{"compound": "a (111) superlattice of perovskite BaTiO3 and BaSnO3", "system": "3 and 1 cation planes in turn, stress-free, space group R-3m, pseudocubic axes a ≤ b ≤ c, single domain at 0 K and fixed strain", "method": "LDA", "remark": "the same calculation in r2SCAN+rVV10 missed its lab check; functionals disagree on whether it's polar", "lowest principal static permittivity": 80.7, "middle principal static permittivity": 920, "highest principal static permittivity": 920}
{"compound": "(Mg, Nb) co-doped CaTiO3 perovskite (1 Mg and 2 Nb on Ti sites per 8 f.u.)", "system": "most stable configuration found, fully relaxed, P1 symmetry, pseudocubic a ≤ b ≤ c, clamped single-domain values at 0 K", "method": "r2SCAN+rVV10 with PBEsol's Born charges and ε∞", "remark": "this method missed its lab check; the cell is polar, so this may be a frozen ferroelectric's response; r2SCAN+rVV10 overestimates undoped CaTiO3's permittivity", "lowest principal static permittivity": 93.5, "middle principal static permittivity": 155, "highest principal static permittivity": 214}
{"compound": "Mg-substituted perovskite BaZrO3 (1 Mg on Ba sites per 8 formula units)", "system": "stress-free, space group Amm2, pseudocubic axes a ≤ b ≤ c, single domain at 0 K and fixed strain", "method": "LDA", "remark": "the same calculation in r2SCAN+rVV10 missed its lab check; the cell is polar, so this may be a frozen ferroelectric's response", "lowest principal static permittivity": 30.3, "middle principal static permittivity": 34.4, "highest principal static permittivity": 36.2}
{"compound": "rutile-phase TiO2 with 1 substitutional Ce on the Ti sublattice per 16-formula-unit supercell", "system": "stress-free, space group Cm, the ideal rutile cell's axes a ≤ b, single domain at 0 K and fixed strain", "method": "GGA-PBEsol", "remark": "the same calculation in r2SCAN+rVV10 missed its lab check; the rutile cell can't hold a distortion that may lower it; a very soft mode makes the permittivity uncertain along one axis; functionals disagree over twofold along one direction; functionals disagree on how polar it is; the cell is polar, so this may be a frozen ferroelectric's response; its symmetry isn't settled; undoped rutile TiO2 comes out much too soft", "lowest principal static permittivity": 170, "lower bound on the middle principal static permittivity": 240, "highest principal static permittivity": 640}